DFT (LDA) run on ZrMoCN (P3m1), (11-20) surface, 7.5 Å film finished: surface energy = 3.00 J/m2